Calculated properties

At the r2SCAN+rVV10 level, trigonal magnesium ferrite (space group P-3m1, no. 164) shows a largest atomic moment of 3.52 μB, a magnetisation of 0.00 T and a lead of parallel spins over the best other order of -275.7 meV per magnetic atom. Experimentally, MgFe2O4 (spinel, Fd-3m) has an ordered moment of 2.48 μB (for Fe, Fe3+ on octahedral B site, 14 mol% Mg on A sites, neutron diffraction) and a saturation magnetisation of 0.138 T (298 K, depends on heat treatment).